CaNiCu4 in P-6m2, no. 187 / DFT (LDA) / density of states N(E) averaged over approximately EF ± 0.4 eV 0.377 states/eV per atom
Rb2LiVS4 in Fddd, no. 70, titanium atom occupying a vanadium lattice site, 1 in every 4 substituted / DFT-PBEsol (remark: doubtful: the moment doesn't fit the electron count, so bands are partly filled on this k-mesh) / cell spin magnetic moment 0.642 μB / maximum spin magnetic moment on a single atom 0.084 μB